Computed values

Q: What does r2SCAN+D3 give for SrIrN (space group P42/mmc, tetragonal)?
A: The formation energy is -0.7 eV per atom.

When TlOH (phase not stated) is measured, the formation enthalpy is -0.822 eV/atom (298 K).
Task: estimate the r2SCAN+rVV10 result for TlOH (space group P213).
Answer: formation energy -0.9 eV per atom